Computed values

r2SCAN meta-GGA predicts that RuPtCo4Si6 in I-42m has a calculated bandgap of 0.00 eV.